K2 La1 Sc1 Te4 [#12]; GGA-PBE; lowest optical phonon at the zone centre (negative if imaginary) 58.36 cm⁻¹